1. amorphous In-Ga-Zn-O (In:Ga:Zn = 2:1:2), O atom (of a hydroxyl; neighbours In at 2.16 Å (which has 6 O), In at 2.31 Å (6 O); H at 0.969 Å; 0.97 Å from the defect) at interstitial H (charge +1; as a hydroxyl; nearest metals In at 2.6 Å, In at 2.7 Å, Zn at 2.7 Å, Zn at 2.8 Å and Zn at 3.0 Å), spectrum broadened by 1 eV, photon energies calibrated using the experimental ZnO peak: r2SCAN with half a core hole (remark: not checked against measurements; a learned potential made the glass) peak cross-section of the O K-edge absorption (1st of 3 peaks) 1.19 Mb, peak cross-section of the O K-edge absorption (2nd of 3 peaks) 1.00 Mb, peak cross-section of the O K-edge absorption (3rd of 3 peaks) 0.80 Mb
2. amorphous In-Ga-Zn-O (In:Ga:Zn = 10:1:1), O atom (of a hydroxyl; neighbours In at 2.29 Å (which has 6 O), In at 2.34 Å (6 O), In at 2.43 Å (6 O); H at 0.974 Å; 0.97 Å from the defect) at interstitial H (charge +1; as a hydroxyl; nearest metals In at 2.6 Å, In at 2.7 Å, In at 2.7 Å, Ga at 2.9 Å and In at 3.0 Å), spectrum broadened by 1 eV, photon energies calibrated using the experimental ZnO peak: LAK with a full core hole on r2SCAN geometries (remark: not checked against measurements; a learned potential made the glass) peak cross-section of the O K-edge absorption (the only peak) 1.84 Mb
3. amorphous In-Ga-Zn-O (In:Ga:Zn = 4:2:3), O atom (neighbours Zn at 1.95 Å (which has 4 O), Ga at 1.99 Å (5 O), In at 2.10 Å (5 O)), melt-quench model no. 2, without defects, 1 eV smearing, energy calibration from the experimental ZnO peak position: r2SCAN with a full core hole (remark: not checked against measurements; a learned potential made the glass) peak cross-section of the O K-edge absorption (1st of 4 peaks) 0.97 Mb, peak cross-section of the O K-edge absorption (2nd of 4 peaks) 0.65 Mb, peak cross-section of the O K-edge absorption (3rd of 4 peaks) 0.40 Mb, peak cross-section of the O K-edge absorption (4th of 4 peaks) 0.38 Mb
4. amorphous In-Ga-Zn-O (In:Ga:Zn = 1:3:6), O atom (neighbours Ga at 1.86 Å (which has 4 O), Ga at 1.98 Å (4 O), Zn at 2.06 Å (4 O), Zn at 2.08 Å (4 O); 3.01 Å from the defect) at an O vacancy (charge 0; the missing O was bonded to 2 Ga and 1 Zn; nearest metals Ga at 1.3 Å, Ga at 1.7 Å, Zn at 2.3 Å, Ga at 3.1 Å and Zn at 3.1 Å), spectrum broadened by 1 eV, photon energies calibrated using the experimental ZnO peak: LAK with a full core hole on r2SCAN geometries (remark: not checked against measurements; a learned potential made the glass) peak cross-section of the O K-edge absorption (1st of 2 peaks) 1.40 Mb, peak cross-section of the O K-edge absorption (2nd of 2 peaks) 0.96 Mb
5. amorphous InGaZnO4, O atom (neighbours Ga at 1.95 Å (which has 4 O), In at 2.15 Å (5 O), In at 2.20 Å (5 O), In at 2.31 Å (5 O)), defect-free, quenched sample 1, 1 eV broadening, energy scale calibrated to ZnO's measured peak: LAK with a full core hole on r2SCAN geometries (remark: not checked against measurements; a learned potential made the glass) peak cross-section of the O K-edge absorption (1st of 3 peaks) 1.16 Mb, peak cross-section of the O K-edge absorption (2nd of 3 peaks) 0.57 Mb, peak cross-section of the O K-edge absorption (3rd of 3 peaks) 0.38 Mb
6. a-InZnO (In:Zn = 1:3), O atom (neighbours Zn at 1.93 Å (which has 4 O), Zn at 1.98 Å (4 O), Zn at 2.05 Å (5 O), In at 2.09 Å (6 O)), melt-quench model no. 1, without defects, 1 eV smearing, energy calibration from the experimental ZnO peak position: r2SCAN with half a core hole (remark: not checked against measurements; a learned potential made the glass) peak cross-section of the O K-edge absorption (1st of 3 peaks) 0.83 Mb, peak cross-section of the O K-edge absorption (2nd of 3 peaks) 1.02 Mb, peak cross-section of the O K-edge absorption (3rd of 3 peaks) 1.03 Mb
7. amorphous In-Ga-Zn-O (In:Ga:Zn = 4:1:1), O atom (neighbours In at 2.06 Å (which has 5 O), In at 2.10 Å (5 O), In at 2.13 Å (5 O); 2.61 Å from the defect) at an O vacancy (charge 0; the missing O was bonded to 2 In and 2 Ga; nearest metals Ga at 1.5 Å, Ga at 1.7 Å, In at 2.3 Å, In at 2.4 Å and Ga at 3.4 Å), spectrum broadened by 1 eV, photon energies calibrated using the experimental ZnO peak: r2SCAN with half a core hole (remark: not checked against measurements; a learned potential made the glass; the structure isn't a minimum in HSE06) peak cross-section of the O K-edge absorption (1st of 2 peaks) 0.97 Mb, peak cross-section of the O K-edge absorption (2nd of 2 peaks) 0.76 Mb
8. amorphous In-Ga-Zn-O (In:Ga:Zn = 2:1:1), O atom (of a hydroxyl; neighbours In at 2.16 Å (which has 5 O), In at 2.22 Å (6 O); H at 0.980 Å; 0.98 Å from the defect) at interstitial H (charge +1; as a hydroxyl; nearest metals Zn at 2.5 Å, In at 2.6 Å, In at 2.7 Å, In at 2.9 Å and In at 3.2 Å), spectrum broadened by 1 eV, photon energies calibrated using the experimental ZnO peak: r2SCAN with a full core hole (remark: not checked against measurements; a learned potential made the glass) peak cross-section of the O K-edge absorption (1st of 3 peaks) 1.26 Mb, peak cross-section of the O K-edge absorption (2nd of 3 peaks) 0.65 Mb, peak cross-section of the O K-edge absorption (3rd of 3 peaks) 0.38 Mb
9. Ga₂O₃ in the amorphous state, O atom (neighbours Ga at 1.89 Å (which has 5 O), Ga at 1.90 Å (4 O), Ga at 1.93 Å (4 O); 3.84 Å from the defect) at an O vacancy (charge +2; the missing O was bonded to 3 Ga; nearest metals Ga at 1.7 Å, Ga at 2.0 Å, Ga at 2.0 Å, Ga at 3.0 Å and Ga at 3.5 Å), spectrum broadened by 1 eV, photon energies calibrated using the experimental ZnO peak: r2SCAN with a full core hole (remark: not checked against measurements; a learned potential made the glass; includes a lasting rearrangement of the glass) peak cross-section of the O K-edge absorption (1st of 3 peaks) 1.39 Mb, peak cross-section of the O K-edge absorption (2nd of 3 peaks) 0.81 Mb, peak cross-section of the O K-edge absorption (3rd of 3 peaks) 0.42 Mb
10. amorphous In-Ga-Zn-O (In:Ga:Zn = 5:1:6), O atom (neighbours Zn at 2.06 Å (which has 4 O), In at 2.09 Å (4 O), In at 2.12 Å (5 O); 2.04 Å from the defect) at an O vacancy (charge +2; the missing O was bonded to 4 In; nearest metals In at 1.8 Å, In at 2.2 Å, In at 2.2 Å, In at 2.8 Å and In at 3.6 Å), spectrum broadened by 1 eV, photon energies calibrated using the experimental ZnO peak: r2SCAN with a full core hole (remark: not checked against measurements; a learned potential made the glass; includes a lasting rearrangement of the glass) peak cross-section of the O K-edge absorption (1st of 3 peaks) 0.95 Mb, peak cross-section of the O K-edge absorption (2nd of 3 peaks) 0.55 Mb, peak cross-section of the O K-edge absorption (3rd of 3 peaks) 0.55 Mb
11. a-InGaO (In:Ga = 3:1), O atom (neighbours In at 2.06 Å (which has 5 O), In at 2.16 Å (6 O), In at 2.19 Å (6 O), In at 2.32 Å (6 O)), melt-quench model no. 2, without defects, 1 eV smearing, energy calibration from the experimental ZnO peak position: r2SCAN with a full core hole (remark: not checked against measurements; a learned potential made the glass) peak cross-section of the O K-edge absorption (1st of 3 peaks) 1.11 Mb, peak cross-section of the O K-edge absorption (2nd of 3 peaks) 0.71 Mb, peak cross-section of the O K-edge absorption (3rd of 3 peaks) 0.61 Mb
12. In₂O₃ in the amorphous state, O atom (neighbours In at 2.16 Å (which has 5 O), In at 2.20 Å (5 O), In at 2.22 Å (5 O), In at 2.28 Å (6 O); 2.6 Å from the defect) at an O vacancy (charge +2; the missing O was bonded to 3 In; nearest metals In at 2.2 Å, In at 2.6 Å, In at 2.7 Å, In at 3.4 Å and In at 3.7 Å), spectrum broadened by 1 eV, photon energies calibrated using the experimental ZnO peak: r2SCAN with half a core hole (remark: not checked against measurements; a learned potential made the glass; includes a lasting rearrangement of the glass) peak cross-section of the O K-edge absorption (1st of 3 peaks) 1.35 Mb, peak cross-section of the O K-edge absorption (2nd of 3 peaks) 0.66 Mb, peak cross-section of the O K-edge absorption (3rd of 3 peaks) 0.78 Mb
13. amorphous In-Ga-Zn-O (In:Ga:Zn = 1:1:2), O atom (neighbours Ga at 1.86 Å (which has 4 O), Zn at 2.09 Å (3 O), In at 2.12 Å (6 O), Zn at 2.13 Å (4 O); 3.5 Å from the defect) at an O vacancy (charge 0; the missing O was bonded to 3 In and 1 Zn; nearest metals In at 1.8 Å, Zn at 1.8 Å, In at 2.2 Å, In at 2.9 Å and Zn at 3.7 Å), spectrum broadened by 1 eV, photon energies calibrated using the experimental ZnO peak: r2SCAN with half a core hole (remark: not checked against measurements; a learned potential made the glass) peak cross-section of the O K-edge absorption (1st of 2 peaks) 1.10 Mb, peak cross-section of the O K-edge absorption (2nd of 2 peaks) 1.00 Mb
14. a-InGaO (In:Ga = 1:1), O atom (neighbours Ga at 1.85 Å (which has 5 O), In at 2.01 Å (5 O), In at 2.25 Å (6 O)), melt-quench model no. 1, without defects, 1 eV smearing, energy calibration from the experimental ZnO peak position: LAK with a full core hole on r2SCAN geometries (remark: not checked against measurements; a learned potential made the glass) peak cross-section of the O K-edge absorption (1st of 4 peaks) 0.78 Mb, peak cross-section of the O K-edge absorption (2nd of 4 peaks) 1.01 Mb, peak cross-section of the O K-edge absorption (3rd of 4 peaks) 0.55 Mb, peak cross-section of the O K-edge absorption (4th of 4 peaks) 0.39 Mb
15. amorphous In-Ga-Zn oxide (In:Ga:Zn = 1:3:2), O atom (of a hydroxyl; neighbours Zn at 1.94 Å (which has 4 O), Zn at 1.98 Å (4 O), Zn at 2.16 Å (4 O); H at 0.998 Å; 1.0 Å from the defect) at interstitial H (charge +1; as a hydroxyl; nearest metals Zn at 2.2 Å, Zn at 2.4 Å, Ga at 2.4 Å, Zn at 2.5 Å and Zn at 2.5 Å), 1 eV broadening, energy scale calibrated to ZnO's measured peak: r2SCAN with a full core hole (remark: not checked against measurements; a learned potential made the glass) peak cross-section of the O K-edge absorption (1st of 3 peaks) 1.10 Mb, peak cross-section of the O K-edge absorption (2nd of 3 peaks) 0.87 Mb, peak cross-section of the O K-edge absorption (3rd of 3 peaks) 1.12 Mb
16. amorphous In-Ga-Zn-O (In:Ga:Zn = 1:2:1), O atom (neighbours Ga at 1.80 Å (which has 4 O), In at 2.05 Å (6 O), In at 2.26 Å (5 O)), melt-quench model no. 4, without defects, 1 eV smearing, energy calibration from the experimental ZnO peak position: r2SCAN with half a core hole (remark: not checked against measurements; a learned potential made the glass) peak cross-section of the O K-edge absorption (1st of 2 peaks) 0.89 Mb, peak cross-section of the O K-edge absorption (2nd of 2 peaks) 1.18 Mb
17. amorphous In-Ga-Zn-O (In:Ga:Zn = 3:1:2), O atom (neighbours In at 2.08 Å (which has 5 O), In at 2.10 Å (5 O), In at 2.16 Å (5 O)), melt-quench model no. 1, without defects, 1 eV smearing, energy calibration from the experimental ZnO peak position: r2SCAN with half a core hole (remark: not checked against measurements; a learned potential made the glass) peak cross-section of the O K-edge absorption (1st of 2 peaks) 1.29 Mb, peak cross-section of the O K-edge absorption (2nd of 2 peaks) 0.87 Mb
18. amorphous In-Ga-Zn-O (In:Ga:Zn = 3:1:1), O atom (neighbours Ga at 2.01 Å (which has 5 O), In at 2.20 Å (5 O), In at 2.20 Å (5 O), In at 2.27 Å (5 O)), melt-quench model no. 3, without defects, 1 eV smearing, energy calibration from the experimental ZnO peak position: LAK with a full core hole on r2SCAN geometries (remark: not checked against measurements; a learned potential made the glass) peak cross-section of the O K-edge absorption (1st of 3 peaks) 0.97 Mb, peak cross-section of the O K-edge absorption (2nd of 3 peaks) 0.67 Mb, peak cross-section of the O K-edge absorption (3rd of 3 peaks) 0.43 Mb